Computed values

r²SCAN+rVV10//rev-vdW-DF2 gives the step Al(acac)_ad → Al_ad + acac_ad on the Ru(0001) slab (acac: acetylacetonate) (remark: this method puts whole depositions too far uphill) an energy of reaction with all species adsorbed separately of 0.97 eV. rev-vdW-DF2//r²SCAN+rVV10 gives the reaction MoO2Cl2 → MoO2Cl* + Cl* at a full inhibitor layer of benzaldehyde (bound by benzaldehyde → C7H5O* + ½ H2; 2.0 per nm²) on clean (110) facet of Mo (A = 1.54 nm² per cell) (remark: not checked against measurements; the inhibitors move aside, over an unknown barrier) a reaction energy from the separated reactants to the adsorbed products of -1.24 eV.